NaH (sodium hydride) (Fm-3m) by DFT-r2SCAN => bulk modulus B 24 GPa [expt.: bulk modulus = 19 GPa (NaCl)]